[DFT-r2SCAN] Sc2RuIr in P4/mmm: elastic constant (C11) = 268 GPa, elastic constant (C12) = 127 GPa, elastic constant (C13) = 106 GPa, elastic constant (C33) = 286 GPa, elastic constant (C44) = 70.7 GPa, elastic constant (C66) = 93.2 GPa
[DFT-r2SCAN] Ir3TiSc2 in Cmmm, orthorhombic (remark: elastically unstable): elastic constant (C11) = 318 GPa, elastic constant (C12) = 131 GPa, elastic constant (C13) = 118 GPa, elastic constant (C22) = 270 GPa, elastic constant (C23) = 129 GPa, elastic constant (C33) = 339 GPa
[r²SCAN+rVV10] BiY4AsTe2 in P2/m, monoclinic: elastic constant (C11) = 117 GPa, elastic constant (C12) = 33.7 GPa, elastic constant (C13) = 50.0 GPa, elastic constant (C22) = 121 GPa, elastic constant (C23) = 50.6 GPa, elastic constant (C33) = 106 GPa
[DFT-r2SCAN] InRhHfMg in P4mm, tetragonal: elastic constant (C11) = 160 GPa, elastic constant (C12) = 56.1 GPa, elastic constant (C13) = 68.6 GPa, elastic constant (C33) = 94.8 GPa, elastic constant (C44) = 61.1 GPa, elastic constant (C66) = 61.7 GPa